Computed values

| Formula | Symmetry | Theory | Share of the positive part of the expansion at 300 K that modes with a negative Grüneisen parameter cancel, by r2SCAN [%] |
|---|---|---|---|
| Eu3MgSi2O8 | C2/c, monoclinic | r2SCAN | 0.0 |